Calculated properties

With PBEsol, we obtain for Hf4Ta3MoNb4 (space group I4mm) a cell volume per atom of 19 Å3/atom.